We ran r²SCAN+rVV10 with HSE06 band edges on the 1L MoS2/NiSi2(110) interface (remark: this method failed a lab check: a barrier's change between two contacts, against spectra) and found that its Ec − EF at the interface is 0.704 eV and its EF − Ev at the interface is 1.374 eV. When monoclinic BiSe2(100) on tetragonal BaWO4(001) is calculated with r²SCAN+rVV10, the work per unit area to separate the interface into two free surfaces is 0.40 J/m^2, the closest atomic contact across the interface is 2.46 Å and the interface dipole barrier is 0.70 eV. When Hg0.375Mg0.625S0.8125Se0.1875/CdS on InP(001) is calculated with HSE06 with spin–orbit coupling, the CBM of the second layer relative to the first layer is -0.131 eV, the VBM of the first layer relative to the second layer is 0.080 eV, the calculated energy gap of the first layer is 2.143 eV and the calculated energy gap of the second layer is 2.092 eV. We ran r²SCAN+rVV10 with HSE06 band edges on rock salt-type CaO(110) covered by Pb(111) and found that its Ec − EF at the interface is 1.90 eV. When W3Tc on top of a-SiO2 is calculated with r²SCAN with HSE06 band edges (remark: a learned potential made the glass; doubtful), the EF − Ev at the interface is 4.934 eV. We ran r2SCAN on amorphous Nb0.6Ti0.4O2.3 on 4H-SiC (remark: a learned potential made the glass) and found that its insulator mass density ρ is 3.504 g/cm3 and its ion-clamped dielectric constant of the insulator is 4.117. We ran a dielectric-dependent hybrid with spin–orbit coupling on the K0.5Na0.5TaO3/Sr0.5Pb0.5Hf0.5Ti0.5O3 heterojunction (substrate: SrTiO3(001)) and found that its VBM of the first layer relative to the second layer is -1.286 eV, its calculated energy gap of the first layer is 4.009 eV and its calculated energy gap of the second layer is 3.354 eV. When monoclinic tungsten trioxide-type WO3(001) covered by Ir(111) is calculated with r²SCAN+rVV10 with HSE06 band edges, the Ec − EF at the interface is 0.34 eV.